{"formula": "amorphous oxide with a metal composition of In:Ga:Zn = 1:4:1", "case": "Ga atom (bonded to 4 O; 2.76 Å from the defect) at an O vacancy (charge +2; the missing O was bonded to 2 Ga and 1 Zn; nearest metals Ga at 2.1 Å, Ga at 2.4 Å, Ga at 2.8 Å, Ga at 3.0 Å and Zn at 3.2 Å)", "xc": "DFT (r2SCAN)", "remark": "not checked against measurements; a learned potential made the glass; without the cell's charged background, about 0.2 eV higher per unit of positive charge; with the core hole its sign may differ", "initial-state Ga 1s core-level binding energy shift relative to the Ga average in the defect-free film [eV]": 0.28, "Ga 1s binding energy shift in the initial-state approximation, relative to the same atom without the defect [eV]": 0.23}